DFT results

compound & space group & case & functional & remark & result \\
\hline
CHCC(ads) → CCC(ads) + H(ads) on the Mo(111) surface & - & - & harmonic transition-state theory on optB88-vdW//rev-vdW-DF2 & the same calculation in rev-vdW-DF2 missed its lab check on barriers & 200 °C forward rate constant, log10(k/s⁻¹) -0.1; 300 °C forward rate constant, log10(k/s⁻¹) 2.2; 400 °C forward rate constant, log10(k/s⁻¹) 3.7; 300 °C reverse rate constant per site at unit coverages, log10(k/s⁻¹) 6.0 \\
gas-phase abstraction Pt(MeCp)(CH3)3 + H → Pt(MeCp)(CH2)(CH3)2 + H2 & - & - & transition-state theory with Eckart tunneling on PBE0-D3(BJ)//ωB97X-D3(BJ) & not checked against measurements & log₁₀ of the rate coefficient in cm³ molecule⁻¹ s⁻¹ at 100 °C in the high-pressure limit -13.3; log₁₀ of the rate coefficient in cm³ molecule⁻¹ s⁻¹ at 200 °C in the high-pressure limit -12.8; log₁₀ of the rate coefficient in cm³ molecule⁻¹ s⁻¹ at 300 °C in the high-pressure limit -12.5; log₁₀ of the rate coefficient in cm³ molecule⁻¹ s⁻¹ at 400 °C in the high-pressure limit -12.2 \\
amorphous 3:2:1 indium-gallium-zinc oxide & - & O atom (bonded to 1 In, 1 Ga and 2 Zn; 3.16 Å from the defect) at interstitial H (charge +1; as a hydroxyl; nearest metals In at 2.5 Å, In at 2.7 Å, In at 2.7 Å, In at 2.9 Å and Ga at 2.9 Å) & r2SCAN & not checked against measurements; a learned potential made the glass; without the cell's charged background, about 0.2 eV higher per unit of positive charge; with the core hole its sign may differ & ΔE_B(O 1s, initial state) with respect to the pristine-film O average 0.28 eV; defect-induced initial-state shift in the O 1s binding energy of the same atom 0.36 eV \\
VZrP & Pnma & r2SCAN-relaxed structure, b < a < c & HSE06 & - & ρλ along the a axis at constant λ 25.2 ×10⁻¹⁶ Ω m²; product of bulk resistivity and electron mean free path for current along b, with constant mean free path 30.0 ×10⁻¹⁶ Ω m²; ρλ along the c axis at constant λ 24.7 ×10⁻¹⁶ Ω m²; ρ·λ (constant-MFP model, with ρ taken as 3/Tr σ) 26.4 ×10⁻¹⁶ Ω m² \\
coincidence interface of C54 TiSi2(001) with Si-terminated 3C-SiC(111) & - & surface cells 3:7, twist θ = 10.7°, ε(SiC) = 1.6% and 1%, a < b < c & r²SCAN+rVV10 & the same calculation in r2SCAN missed its lab check; an idealized interface; its electronic or magnetic state is unsure & work of adhesion 3.23 J m⁻²; work of separation for cleavage at the interface, each surface retaining its interfacial atoms 3.27 J m⁻² \\
F_O in low-density a-InGaZnO4 (5.53 g/cm³) & - & site: O, original coordination: 4 In (2.13, 2.16, 2.22, 2.34 Å) & DD-PBE0 & a learned potential made the glass; not checked against measurements; one site in one model; the ion has left its site, so it's more like an interstitial near a neutral vacancy; includes a lasting rearrangement of the glass & E_CBM - E(+1/-1) 0.36 eV \\
the gas-phase addition MoO2Cl2 + HCl → MoO(OH)Cl3 & - & - & r²SCAN-D4//ωB97X-D3(BJ) & not checked against measurements; part of the path wasn't followed, so the barrier may be higher & ΔH‡ (298 K, singlet path, vs. separated reactants) 44.5 kJ mol⁻¹ \\
amorphous Ta2O5 & - & reaction Ta-O + H2O → Ta-OH + H-O of one molecule with one Ta-O bond, at one 1.81 Å bond picked as typical, with the attacked Ta bonded to 5 O, and the leaving O to 2 Ta at an angle of 141° to the bond, before the molecule comes & r²SCAN+rVV10 & a learned potential made the glass & Bader charge on the attacked Ta atom 2.90 e; partial charge (Bader) on the leaving O -1.14 e \\
antimony substituted for silicon at the (131) twin boundary in C54-structured TiSi2 & - & 1 solute atom per 0.73 nm², axes chosen with a < b < c & PBEsol & not checked against measurements & ΔE_seg for the lowest-energy segregation site, bulk TiSi2 substitutional reference (negative = attractive) -0.02 eV \\
diamond cubic Si & - & Al–vacancy pair (Va_Si–Al_Si), charge -2, spin 1/2, about C2h symmetry, nucleus: Si with 4 Si at 2.35 to 2.36 Å, 3.98 Å from the atom with the most spin, mean of 4 alike & HSE06 & the isotropic part lacks core polarization & ²⁹Si HFC A_xx (principal value of smallest magnitude) -5.21 MHz; intermediate-magnitude principal value of the ²⁹Si hyperfine tensor -5.42 MHz; largest-magnitude principal value of the ²⁹Si hyperfine tensor -12.5 MHz \\
chlorine–cadmium neutral-atom pair in isolation & - & lowest electronic state located, positive if the negative end points away from Cd & scalar-relativistic r²SCAN & the basis may hold a barely bound electron too tightly & net electric dipole at a pair distance of 0.45 Å -2.98 D \\
H at an interstitial site in amorphous In-Ga-Zn oxide (In:Ga:Zn = 2:1:2 at. ratio) & - & 161-atom supercell, sample 1 & HSE06 & a learned potential made the glass; the activation energy is too high, to judge by measurements & E_m (long-range, from the deepest site), q = +1 1.24 eV \\